{"compound": "O interstitial near the amorphous ZrO2/amorphous Al2O3 interface", "system": "at a depth of 4.9 Å in amorphous Al2O3 from interface 1, bonded to 2 Al + 1 O for q = +2 and to 4 Al for q = -2", "method": "HISS", "remark": "one site in one model; shallow levels aren't counted; includes a wider rearrangement of the stack", "equilibrium trap charge state with EF at Ev of a-ZrO2 [e]": 2, "defect charge state with the Fermi level at the conduction band edge of amorphous ZrO2 [e]": -2}